DFT results

We ran PBEsol on grain boundary diffusion of Al along the Σ5 (310)[001] symmetric tilt grain boundary in fcc Cu (remark: the same calculation in r2SCAN missed its lab check; may depend on the cell's width) and found that its migration barrier of the Al interstitial or interstitialcy (along [1-30]) is 0.85 eV.